crystal  method  remark  dissociation energy at 0 K [eV]
the gas-phase dissociation Ti(NMe2)3(SMe) → Ti(NMe2)3 + SMe  ωB97M-V//ωB97X-D3(BJ)  not checked against measurements  3.23
gas-phase dissociation GaCl2(NMe3) → GaCl2 + NMe3  CCSD(T)//ωB97X-D3(BJ)  not checked against measurements  1.32